{"compound": "Na₂Cr₂TaSe₆", "space_group": "C2/m", "method": "r2SCAN shifted to the HSE06 gap", "calculated optical absorption onset relative to Eg [eV]": 0.05, "direct absorption edge (α = 10 μm⁻¹) [eV]": 0.92, "coefficient of direct absorption for 589 nm light [per μm]": 17, "theoretical maximum power conversion efficiency of a 0.5 μm thick solar cell from direct absorption [%]": 25.0}
{"compound": "Ba₃PdBi₂", "space_group": "Pnma", "method": "r2SCAN shifted to the HSE06 gap + spin-orbit coupling", "calculated optical absorption onset relative to Eg [eV]": 0.04, "direct absorption edge (α = 10 μm⁻¹) [eV]": 1.32, "coefficient of direct absorption for 589 nm light [per μm]": 38, "theoretical maximum power conversion efficiency of a 0.5 μm thick solar cell from direct absorption [%]": 13.6}
{"compound": "BaCaCdSb₂", "space_group": "Cmc2₁", "method": "r2SCAN+rVV10 shifted to the HSE06 gap", "calculated optical absorption onset relative to Eg [eV]": 0.58, "direct absorption edge (α = 10 μm⁻¹) [eV]": 2.09, "coefficient of direct absorption for 589 nm light [per μm]": 10, "theoretical maximum power conversion efficiency of a 0.5 μm thick solar cell from direct absorption [%]": 16.7}
{"compound": "RuBrF3", "space_group": "Cmmm", "method": "r2SCAN+rVV10 shifted to the HSE06 gap", "calculated optical absorption onset relative to Eg [eV]": 0.05, "direct absorption edge (α = 10 μm⁻¹) [eV]": 3.12, "coefficient of direct absorption for 589 nm light [per μm]": 0.00, "theoretical maximum power conversion efficiency of a 0.5 μm thick solar cell from direct absorption [%]": 7.4}
{"compound": "MgGa₂Te₄", "space_group": "I-4", "method": "r2SCAN+rVV10 shifted to the HSE06 gap", "calculated optical absorption onset relative to Eg [eV]": 0.28, "direct absorption edge (α = 10 μm⁻¹) [eV]": 2.74, "coefficient of direct absorption for 589 nm light [per μm]": 0.00, "theoretical maximum power conversion efficiency of a 0.5 μm thick solar cell from direct absorption [%]": 11.4}
{"compound": "AcCuTh2N4", "space_group": "Cmcm", "method": "r2SCAN shifted to the HSE06 gap", "calculated optical absorption onset relative to Eg [eV]": 0.36, "direct absorption edge (α = 10 μm⁻¹) [eV]": 3.23, "coefficient of direct absorption for 589 nm light [per μm]": 0.73, "theoretical maximum power conversion efficiency of a 0.5 μm thick solar cell from direct absorption [%]": 18.1}
{"compound": "Au₃SnP₇", "space_group": "P2₁/m", "method": "r2SCAN shifted to the HSE06 gap", "calculated optical absorption onset relative to Eg [eV]": 0.59, "direct absorption edge (α = 10 μm⁻¹) [eV]": 1.65, "coefficient of direct absorption for 589 nm light [per μm]": 39, "theoretical maximum power conversion efficiency of a 0.5 μm thick solar cell from direct absorption [%]": 9.1}
{"compound": "Ca3SbN", "space_group": "P63/mmc", "method": "r2SCAN shifted to the HSE06 gap", "calculated optical absorption onset relative to Eg [eV]": 0.30, "direct absorption edge (α = 10 μm⁻¹) [eV]": 2.40, "coefficient of direct absorption for 589 nm light [per μm]": 8.8, "theoretical maximum power conversion efficiency of a 0.5 μm thick solar cell from direct absorption [%]": 23.5}
{"compound": "Ca₃Ce₂NpN₆", "space_group": "C2/m", "method": "r2SCAN shifted to the HSE06 gap", "calculated optical absorption onset relative to Eg [eV]": 0.00, "direct absorption edge (α = 10 μm⁻¹) [eV]": 1.85, "coefficient of direct absorption for 589 nm light [per μm]": 18, "theoretical maximum power conversion efficiency of a 0.5 μm thick solar cell from direct absorption [%]": 30.2}
{"compound": "FrAm(PO₄)₂", "space_group": "C2/m", "method": "r2SCAN shifted to the HSE06 gap", "calculated optical absorption onset relative to Eg [eV]": 0.16, "direct absorption edge (α = 10 μm⁻¹) [eV]": 1.69, "coefficient of direct absorption for 589 nm light [per μm]": 24, "theoretical maximum power conversion efficiency of a 0.5 μm thick solar cell from direct absorption [%]": 27.5}
{"compound": "BiCuPdTe₃", "space_group": "P2₁2₁2₁", "method": "r2SCAN+rVV10 shifted to the HSE06 gap", "calculated optical absorption onset relative to Eg [eV]": 0.27, "direct absorption edge (α = 10 μm⁻¹) [eV]": 1.02, "coefficient of direct absorption for 589 nm light [per μm]": 78, "theoretical maximum power conversion efficiency of a 0.5 μm thick solar cell from direct absorption [%]": 17.9}
{"compound": "Na₂Ga₂Te₃", "space_group": "C2/m", "method": "r2SCAN+rVV10 shifted to the HSE06 gap", "calculated optical absorption onset relative to Eg [eV]": 0.22, "direct absorption edge (α = 10 μm⁻¹) [eV]": 2.59, "coefficient of direct absorption for 589 nm light [per μm]": 0.97, "theoretical maximum power conversion efficiency of a 0.5 μm thick solar cell from direct absorption [%]": 19.1}
{"compound": "Ga2SnSe4", "space_group": "Cccm", "method": "r2SCAN+rVV10 shifted to the HSE06 gap", "calculated optical absorption onset relative to Eg [eV]": 0.11, "direct absorption edge (α = 10 μm⁻¹) [eV]": 2.66, "coefficient of direct absorption for 589 nm light [per μm]": 0.00, "theoretical maximum power conversion efficiency of a 0.5 μm thick solar cell from direct absorption [%]": 18.6}
{"compound": "RbCoRuCl6", "space_group": "C2", "method": "r2SCAN+U+rVV10 shifted to the HSE06 gap", "calculated optical absorption onset relative to Eg [eV]": 0.12, "direct absorption edge (α = 10 μm⁻¹) [eV]": 3.70, "coefficient of direct absorption for 589 nm light [per μm]": 0.00, "theoretical maximum power conversion efficiency of a 0.5 μm thick solar cell from direct absorption [%]": 9.5}
{"compound": "CuSnSbO₆", "space_group": "P4₂nm", "method": "r2SCAN shifted to the HSE06 gap", "calculated optical absorption onset relative to Eg [eV]": 0.25, "direct absorption edge (α = 10 μm⁻¹) [eV]": 2.69, "coefficient of direct absorption for 589 nm light [per μm]": 0.00, "theoretical maximum power conversion efficiency of a 0.5 μm thick solar cell from direct absorption [%]": 11.4}
{"compound": "Mn₃Fe₂V(PO₄)₆", "space_group": "P1", "method": "r2SCAN+U shifted to the HSE06 gap", "calculated optical absorption onset relative to Eg [eV]": 1.14, "direct absorption edge (α = 10 μm⁻¹) [eV]": 2.61, "coefficient of direct absorption for 589 nm light [per μm]": 0.00, "theoretical maximum power conversion efficiency of a 0.5 μm thick solar cell from direct absorption [%]": 6.6}
{"compound": "PbSbO₂At", "space_group": "Cmcm", "method": "r2SCAN shifted to the HSE06 gap", "calculated optical absorption onset relative to Eg [eV]": 0.59, "direct absorption edge (α = 10 μm⁻¹) [eV]": 3.35, "coefficient of direct absorption for 589 nm light [per μm]": 0.00, "theoretical maximum power conversion efficiency of a 0.5 μm thick solar cell from direct absorption [%]": 6.5}
{"compound": "Ag₃OF₂", "space_group": "C2/m", "method": "r2SCAN shifted to the HSE06 gap", "calculated optical absorption onset relative to Eg [eV]": 0.18, "direct absorption edge (α = 10 μm⁻¹) [eV]": 1.51, "theoretical maximum power conversion efficiency of a 0.5 μm thick solar cell from direct absorption [%]": 27.5}
{"compound": "PuSnBr₆", "space_group": "C2/m", "method": "r2SCAN+rVV10 shifted to the HSE06 gap", "calculated optical absorption onset relative to Eg [eV]": 0.10, "direct absorption edge (α = 10 μm⁻¹) [eV]": 0.62, "coefficient of direct absorption for 589 nm light [per μm]": 6.1, "theoretical maximum power conversion efficiency of a 0.5 μm thick solar cell from direct absorption [%]": 13.9}
{"compound": "Cs₂MnAuS₄", "space_group": "Amm2", "method": "r2SCAN+rVV10 shifted to the HSE06 gap", "calculated optical absorption onset relative to Eg [eV]": 0.63, "direct absorption edge (α = 10 μm⁻¹) [eV]": 3.21, "coefficient of direct absorption for 589 nm light [per μm]": 0.00, "theoretical maximum power conversion efficiency of a 0.5 μm thick solar cell from direct absorption [%]": 5.4}
{"compound": "K4(O2)F6", "space_group": "P-1", "method": "r2SCAN shifted to the HSE06 gap", "calculated optical absorption onset relative to Eg [eV]": 0.05, "direct absorption edge (α = 10 μm⁻¹) [eV]": 1.57, "coefficient of direct absorption for 589 nm light [per μm]": 1.2, "theoretical maximum power conversion efficiency of a 0.5 μm thick solar cell from direct absorption [%]": 25.2}
{"compound": "Cs₂ScPu₃O₁₂", "space_group": "R-3m", "method": "r2SCAN shifted to the HSE06 gap", "calculated optical absorption onset relative to Eg [eV]": 0.08, "direct absorption edge (α = 10 μm⁻¹) [eV]": 2.63, "coefficient of direct absorption for 589 nm light [per μm]": 0.00, "theoretical maximum power conversion efficiency of a 0.5 μm thick solar cell from direct absorption [%]": 11.3}
{"compound": "NaAg₂InBr₆", "space_group": "R3", "method": "r2SCAN+rVV10 shifted to the HSE06 gap", "calculated optical absorption onset relative to Eg [eV]": 0.60, "direct absorption edge (α = 10 μm⁻¹) [eV]": 3.82, "coefficient of direct absorption for 589 nm light [per μm]": 0.00, "theoretical maximum power conversion efficiency of a 0.5 μm thick solar cell from direct absorption [%]": 4.8}
{"compound": "K₂PbTe₃O₁₂", "space_group": "R-3m", "method": "r2SCAN shifted to the HSE06 gap", "calculated optical absorption onset relative to Eg [eV]": 0.86, "direct absorption edge (α = 10 μm⁻¹) [eV]": 3.93, "coefficient of direct absorption for 589 nm light [per μm]": 0.00, "theoretical maximum power conversion efficiency of a 0.5 μm thick solar cell from direct absorption [%]": 2.6}